[r2SCAN+rVV10] La:HfO2 in the non-polar Pbcn phase, with La on 6.25% of cation sites and compensating V_O on 1.56% of O sites, ε_xx = ε_yy = +2% referred to the polar phase's (111) plane, this phase's own lowest-energy orientation, one SQS realization, Hf30La2O63 (remark: not checked against measurements): energy relative to the polar Pca21 film = 49.2 meV per formula unit
[LC-ωPBE-D3(BJ)/SMD//B3LYP-D4] reaction in which H2O2 in water oxidizes the gallium–arsenic bond of the GaAs model cluster Ga(OH)2(H2O)-AsH2, stepwise oxidation mechanism, +1 explicit H2O, 1 M etchant (remark: this method missed its lab check; includes the metal's uptake of water; the metal may hold too few waters): Gibbs energy of the first transition state relative to the separated reactants (Ga-O forms and Ga-O breaks, 25 °C) = 45.0 kJ/mol, Gibbs energy of the first intermediate relative to the separated reactants (with the bond whole and a new group other than water on the metal, 25 °C) = 29.2 kJ/mol, Gibbs energy of the second transition state relative to the separated reactants (3 H transfers, 25 °C) = 74.5 kJ/mol, Gibbs energy of the second intermediate relative to the separated reactants (with the bond whole and a new group other than water on the metal, 25 °C) = 27.2 kJ/mol, Gibbs energy of the third transition state relative to the separated reactants (As-O forms, Ga-As breaks, O-O breaks and H transfer, 25 °C) = 132.9 kJ/mol
[r2SCAN on r2SCAN+rVV10 geometries] (001)-oriented anatase TiO2 after surface hydroxylation (4.7 × 10¹⁴ terminal OH groups/cm²), adsorbed product of the step O-TiF3* + H2O → O-TiF2(OH)* + HF (earlier: TiF4 binds at O-H and loses F as HF), adsorbate coverage of 0.78 per nm² (remark: the real surface's full reconstruction is left out; the product may have lower forms): shift of the vacuum level by the adsorbate (relative to the adsorbate-free surface) = 0.32 eV
[TASK] Ga_Hf point defect close to the interface of amorphous HfO2 on amorphous InGaZnO4, 1.7 Å from interface 2 in a-HfO2, coordinated by 6 O (remark: one site in one model; a metastable level in HSE06; the same calculation in HSE06 missed its lab check): transition level above valence band of amorphous InGaZnO4 (0/-1) = 0.72 eV
[transition-state theory with Eckart tunneling on PW6B95-D3(BJ)//ωB97X-D3(BJ)] gas-phase ligand exchange between AlH2F and SiH4 to form AlH3 and SiH3F (remark: not checked against measurements): log10 of the rate constant in cm³ molecule⁻¹ s⁻¹ (100 °C, high-pressure limit) = -19.8, log10 of the rate constant in cm³ molecule⁻¹ s⁻¹ (200 °C, high-pressure limit) = -18.3, log10 of the rate constant in cm³ molecule⁻¹ s⁻¹ (300 °C, high-pressure limit) = -17.2, log10 of the rate constant in cm³ molecule⁻¹ s⁻¹ (400 °C, high-pressure limit) = -16.5
[rev-vdW-DF2] clean Re(0001) single-crystal surface, ordered monolayer of the phosphonic acid C12H27O3P (R-PO(OH)2 → RPO3H* + ½ H2, R = dodecyl), grafting density 4.36 molecules/nm², 2 per simulation cell (remark: this kind of calculation missed its lab check; such changes were mostly too negative): change in work function on coating = -2.62 eV
[r2SCAN+rVV10] hydroxylated (0001) surface of α-Al2O3 at a bridging OH coverage of 15.3 nm⁻², band of the antisymmetric Al-O stretch of OH bonded to three Al (mixed with the skeletal bend at Al bonded to six O; one mode per cell) at the reacting site after the step O-SiMe3* + AlMe3 → O-AlMe2* + SiMe4 (earlier: SiMe3(NMe2) binds at O-H and loses NMe2 as HNMe2), 1.4 nm² per periodic cell (remark: such values missed their lab check in r2SCAN+rVV10; the product may have lower forms; less sure, as it couples to atoms that were held): harmonic wavenumber = 641 cm-1
[r2SCAN+rVV10] La2O3(0001) (hexagonal, hydroxylated, 10.0 OH/nm²), Si atom (in SiH3; bonded to 3 H, and to O of the surface) of the adsorbed product of the step O-H* + SiH3(NiPr2) → O-SiH3* + HNiPr2, adsorbate coverage of 0.83 per nm² (remark: one of several forms of this termination; the surface is metastable, as it has a lower form; the product may have lower forms): shortest bond length Si-H = 1.49 Å, longest bond length Si-H = 1.51 Å, bond length Si-O (to the surface) = 1.60 Å, height above the adsorbate-free surface's top heavy atom = 1.4 Å
[ωB97M-V/SMD//B3LYP-D4] Si–Si bond-breaking reaction of OH⁻ with SiH3-SiH3, a cluster model for silicon, in water, 6 added explicit waters, c(etchant) = 1 mol/L, along the associative path (remark: this method missed its lab check): electronic energy of the reactant complex relative to the separated reactants = -15.4 kJ/mol, electronic energy of the first transition state relative to the separated reactants (Si-O forms and H transfer) = -2.4 kJ/mol, electronic energy of the first intermediate relative to the separated reactants (adduct) = -18.2 kJ/mol, electronic energy of the second transition state relative to the separated reactants (Si-Si breaks) = -9.8 kJ/mol, electronic energy of the second intermediate relative to the separated reactants (with the bond broken and a new group on the center) = -27.9 kJ/mol, electronic energy of the third transition state relative to the separated reactants (H transfer) = -17.9 kJ/mol
[DFT (r2SCAN)] aluminum at the coincidence-lattice interface between Ir(111) and the N-terminated (000-1) face of wurtzite-structure AlN, substituting at the Ir site of greatest compression, areal density one solute per 0.77 nm², 4:3 cell matching, rotation angle 30°, AlN in-plane strains of 1% and 1% (remark: not checked against measurements; an idealized interface, with no sites tried inside the AlN): segregation energy from a substitutional site in bulk Ir (negative if bound) = 0.31 eV
[DFT (r2SCAN)] hafnon (HfSiO4), complex of substitutional lanthanum on the hafnium site and substitutional fluorine on the oxygen site, most favourable atomic arrangement for each defect charge (remark: not checked against measurements): relaxation volume (charge 0) = 17.5 Å³, slope of the formation energy with tensile biaxial strain in the (001) plane (charge 0) = -326 meV/%, slope of the formation energy with tensile strain under uniaxial stress along [100] (charge 0, minimum over orientations) = -168 meV/%, slope of the formation energy with tensile strain under uniaxial stress along [100] (charge 0, maximum over orientations) = -142 meV/%
[HSE06 on r2SCAN geometries] a-InGaZnO (In:Ga:Zn = 1:2:1), Zn atom (neighbours O at 1.91, 1.96, 2.04 and 2.05 Å; nearest metal Ga at 2.98 Å; 2.41 Å from the defect) at interstitial H (charge +1; as a hydroxyl; nearest metals Zn at 2.4 Å, Ga at 2.5 Å, In at 2.7 Å, Zn at 2.8 Å and Zn at 2.9 Å) (remark: such values missed their lab check; a learned potential made the glass): quadrupole coupling C_Q of ⁶⁷Zn = 27.0 MHz, field-gradient asymmetry η = 0.48